Simulation summary

* surface reaction (CH3)3CNH2(ads) → (CH3)3CNH(ads) + H(ads) on the Mo/N-terminated (001) plane of β-Mo2N: RPBE//rev-vdW-DF2 forward barrier Ea,fwd, referenced to the adsorbed reactant 1.24 eV, transition-state level on the energy profile, with the gas-phase reactant as zero 0.78 eV
* interstitial O2 in amorphous InGaZnO_x (In:Ga:Zn = 2:1:2), charge 0, as a triplet O2 molecule, with O bonded to Zn at 2.45 Å, and O bonded to no metal: DFT-r2SCAN (remark: a learned potential made the glass) oxygen–oxygen bond length 1.215 angstrom, highest local vibrational mode frequency of the defect (harmonic, frozen host) 1489 1/cm, average net Bader charge on that O -0.08 e
* the reaction CH3CH2CH2* → CH3CHCH2* + H* on Ni(111): harmonic transition-state theory on r2SCAN+rVV10//rev-vdW-DF2 (remark: the same calculation in rev-vdW-DF2 missed its lab check on barriers) log10 of the rate constant of the forward reaction in s⁻¹ at 200 °C 11.7, log10 of the rate constant of the forward reaction in s⁻¹ at 300 °C 11.9, log10 of the rate constant of the forward reaction in s⁻¹ at 400 °C 12.1, base-10 logarithm of the per-site reverse rate constant in s⁻¹ at 300 °C and unit coverages 7.7
* rutile modification of TiO2, (100) film at +1% biaxial strain, space group Pnn2: DFT-PBEsol (remark: not checked against measurements) E(strained) − E(stress-free) 6.2 meV per formula unit, mean in-plane stress (positive for tension) 2.9 GPa